Calculated properties

Formula  Symmetry  Functional  Result
silver(I) arsenate (Ag₃AsO₄)  C2/c, no. 15  r2SCAN  rms displacement along one axis at 0 K (Ag) 0.048 Å; rms displacement along one axis at 0 K (As) 0.040 Å; rms displacement along one axis at 0 K (O) 0.065 Å
NiRuSe4  P21/c  r2SCAN  rms displacement along one axis at 0 K (Ni) 0.044 Å; rms displacement along one axis at 0 K (Ru) 0.031 Å; rms displacement along one axis at 0 K (Se) 0.036 Å
CsAgBr₂  Cmcm, no. 63  r2SCAN+rVV10  rms displacement along one axis at 0 K (Cs) 0.052 Å; rms displacement along one axis at 0 K (Ag) 0.056 Å; rms displacement along one axis at 0 K (Br) 0.055 Å
beta-brass (CuZn)  Pm3̄m, no. 221  r2SCAN  rms displacement along one axis at 0 K (Cu) 0.048 Å; rms displacement along one axis at 0 K (Zn) 0.046 Å
Ca₂Bi₂Se₅  P3̄m1, no. 164  r2SCAN+rVV10  rms displacement along one axis at 0 K (Ca) 0.051 Å; rms displacement along one axis at 0 K (Bi) 0.037 Å; rms displacement along one axis at 0 K (Se) 0.044 Å
Na₃Ca₃AlSb₄  P6₃mc, no. 186  r2SCAN+rVV10  rms displacement along one axis at 0 K (Na) 0.080 Å; rms displacement along one axis at 0 K (Ca) 0.058 Å; rms displacement along one axis at 0 K (Al) 0.055 Å; rms displacement along one axis at 0 K (Sb) 0.042 Å
breathing pyrochlore CuInCr₄Se₈  -  r2SCAN  rms displacement along one axis at 0 K (Cu) 0.051 Å; rms displacement along one axis at 0 K (In) 0.038 Å; rms displacement along one axis at 0 K (Cr) 0.042 Å; rms displacement along one axis at 0 K (Se) 0.040 Å
Na₂NiV₂O₄F₆·2H₂O  P2₁/c, no. 14  r2SCAN+U  rms displacement along one axis at 0 K (Na) 0.068 Å; rms displacement along one axis at 0 K (Ni) 0.043 Å; rms displacement along one axis at 0 K (V) 0.040 Å; rms displacement along one axis at 0 K (O) 0.066 Å; rms displacement along one axis at 0 K (H) 0.155 Å; rms displacement along one axis at 0 K (F) 0.064 Å
Ba₂AgO₂F  R3̄m, no. 166  r2SCAN  rms displacement along one axis at 0 K (Ag) 0.049 Å; rms displacement along one axis at 0 K (Ba) 0.042 Å; rms displacement along one axis at 0 K (O) 0.064 Å; rms displacement along one axis at 0 K (F) 0.080 Å
HgCd₇Te₈  F4̄3m, no. 216  r2SCAN+rVV10  rms displacement along one axis at 0 K (Hg) 0.048 Å; rms displacement along one axis at 0 K (Cd) 0.049 Å; rms displacement along one axis at 0 K (Te) 0.043 Å
TiFeRuGe  F4̄3m, no. 216  r2SCAN  rms displacement along one axis at 0 K (Ti) 0.038 Å; rms displacement along one axis at 0 K (Fe) 0.037 Å; rms displacement along one axis at 0 K (Ru) 0.030 Å; rms displacement along one axis at 0 K (Ge) 0.036 Å
Er₆Cu₁₆Al₇  Fm3̄m, no. 225  r2SCAN  rms displacement along one axis at 0 K (Er) 0.033 Å; rms displacement along one axis at 0 K (Cu) 0.044 Å; rms displacement along one axis at 0 K (Al) 0.050 Å
Na₃ErCl₆  P2₁/c, no. 14  r2SCAN+rVV10  rms displacement along one axis at 0 K (Na) 0.081 Å; rms displacement along one axis at 0 K (Er) 0.039 Å; rms displacement along one axis at 0 K (Cl) 0.066 Å
Sr₃GeTe₄  Pmn2₁, no. 31  r2SCAN+rVV10  rms displacement along one axis at 0 K (Sr) 0.046 Å; rms displacement along one axis at 0 K (Ge) 0.058 Å; rms displacement along one axis at 0 K (Te) 0.043 Å
tetragonal LaVO4  I41/amd  r2SCAN  rms displacement along one axis at 0 K (La) 0.033 Å; rms displacement along one axis at 0 K (V) 0.038 Å; rms displacement along one axis at 0 K (O) 0.063 Å
Tb₇CoI₁₂  R3̄, no. 148  r2SCAN+rVV10  rms displacement along one axis at 0 K (Tb) 0.037 Å; rms displacement along one axis at 0 K (Co) 0.039 Å; rms displacement along one axis at 0 K (I) 0.046 Å
BaSrGe  Pnma, no. 62  r2SCAN  rms displacement along one axis at 0 K (Ba) 0.047 Å; rms displacement along one axis at 0 K (Sr) 0.048 Å; rms displacement along one axis at 0 K (Ge) 0.050 Å
LaMg₂NbN₄  Pmn2₁, no. 31  r2SCAN  rms displacement along one axis at 0 K (La) 0.036 Å; rms displacement along one axis at 0 K (Mg) 0.051 Å; rms displacement along one axis at 0 K (Nb) 0.032 Å; rms displacement along one axis at 0 K (N) 0.056 Å
RbMg₄Sb₃  P4/mmm, no. 123  r2SCAN+rVV10  rms displacement along one axis at 0 K (Rb) 0.063 Å; rms displacement along one axis at 0 K (Mg) 0.063 Å; rms displacement along one axis at 0 K (Sb) 0.042 Å
La2Si2O7  P1  r2SCAN  rms displacement along one axis at 0 K (La) 0.033 Å; rms displacement along one axis at 0 K (Si) 0.041 Å; rms displacement along one axis at 0 K (O) 0.058 Å
Ti5Ge3O  P63/mcm  r2SCAN  rms displacement along one axis at 0 K (Ti) 0.040 Å; rms displacement along one axis at 0 K (Ge) 0.037 Å; rms displacement along one axis at 0 K (O) 0.056 Å
BaThBr₆  Pmma, no. 51  r2SCAN+rVV10  rms displacement along one axis at 0 K (Ba) 0.043 Å; rms displacement along one axis at 0 K (Th) 0.033 Å; rms displacement along one axis at 0 K (Br) 0.049 Å
Y3CrS6  Pnnm  r2SCAN  rms displacement along one axis at 0 K (Y) 0.039 Å; rms displacement along one axis at 0 K (Cr) 0.042 Å; rms displacement along one axis at 0 K (S) 0.049 Å
3R-ZrCl2  R3m  r2SCAN+rVV10  rms displacement along one axis at 0 K (Zr) 0.035 Å; rms displacement along one axis at 0 K (Cl) 0.049 Å
K₂CrH₂F₈  P2₁/c, no. 14  r2SCAN+U  rms displacement along one axis at 0 K (K) 0.064 Å; rms displacement along one axis at 0 K (Cr) 0.046 Å; rms displacement along one axis at 0 K (H) 0.135 Å; rms displacement along one axis at 0 K (F) 0.075 Å
Ba2VO4  P21/c  r2SCAN+U  rms displacement along one axis at 0 K (Ba) 0.039 Å; rms displacement along one axis at 0 K (V) 0.040 Å; rms displacement along one axis at 0 K (O) 0.068 Å
alpha-Sr₂Cu(BO₃)₂  -  r2SCAN  rms displacement along one axis at 0 K (Sr) 0.041 Å; rms displacement along one axis at 0 K (Cu) 0.040 Å; rms displacement along one axis at 0 K (B) 0.054 Å; rms displacement along one axis at 0 K (O) 0.060 Å
MnSnSe4  P2/m  r2SCAN+rVV10  rms displacement along one axis at 0 K (Mn) 0.044 Å; rms displacement along one axis at 0 K (Sn) 0.040 Å; rms displacement along one axis at 0 K (Se) 0.044 Å
perovskite rubidium manganese fluoride  -  r2SCAN+U  rms displacement along one axis at 0 K (Rb) 0.049 Å; rms displacement along one axis at 0 K (Mn) 0.042 Å; rms displacement along one axis at 0 K (F) 0.070 Å
CaGa₂As₂  P6₃/mmc, no. 194  r2SCAN  rms displacement along one axis at 0 K (Ca) 0.053 Å; rms displacement along one axis at 0 K (Ga) 0.044 Å; rms displacement along one axis at 0 K (As) 0.041 Å
InAlN2  I-42d  r2SCAN  rms displacement along one axis at 0 K (In) 0.033 Å; rms displacement along one axis at 0 K (Al) 0.042 Å; rms displacement along one axis at 0 K (N) 0.050 Å
monoclinic lanthanum oxyorthosilicate  -  r2SCAN  rms displacement along one axis at 0 K (La) 0.033 Å; rms displacement along one axis at 0 K (Si) 0.041 Å; rms displacement along one axis at 0 K (O) 0.059 Å